TASK predicts that Al5P4As (I-4m2) (at 3 GPa) has a theoretical minimum vertical band gap of 2.473 eV. DSH predicts that TaLiN2 (I-42d) (constrained to the LiVN2 lattice) has a theoretical minimum vertical band gap of 4.117 eV. HSE06 gives ZrHgCu2Se2Te2 (Fmm2) a theoretical minimum vertical band gap of 1.067 eV. HSE06 predicts that ordered RbNa0.5Li0.5S (P-4m2) has a theoretical minimum vertical band gap of 3.851 eV. PBEsol predicts that HfIn2MgO6 (R3) has a theoretical minimum vertical band gap of 2.594 eV. HSE06 predicts that TaHfScO6 (P42nm) has a theoretical minimum vertical band gap of 5.145 eV. HSE06 gives VCoSi (F-43m) (+2.4% biaxial strain in the (001) plane, other dimensions held) a theoretical minimum vertical band gap of 1.766 eV. HSE06 gives MgBeGe2As4 (I-42m) a theoretical minimum vertical band gap of 0.598 eV. vdW-DF-cx gives ordered Mg0.5Zn0.5S (P3m1) (uniaxially strained by +1% along [1-100]) a theoretical minimum vertical band gap of 2.476 eV. AM05 predicts that ordered Si0.5Ge0.5 (P21) (uniaxially strained by -3% along [100]) has a theoretical minimum vertical band gap of 0.764 eV. When unstrained CaF2 (fluorite, Fm-3m) is measured, the smallest direct gap is 11.7 eV (single crystal, Γ15-Γ1 interband transition, above exciton peak, reflection spectra). HSE12s predicts that CaF2 (Fm-3m) (-2.25% uniaxial strain along [111]) has a theoretical minimum vertical band gap of 10.24 eV. Experiment gives unstrained InP (zincblende, F-43m) a band gap of 1.34 eV (300 K, direct). PBEsol+D3 predicts that zinc-blende indium(III) phosphide (F-43m) (uniaxial ε_[110] = +2.4%, ε_⊥ = 0) has a theoretical minimum vertical band gap of 0.301 eV.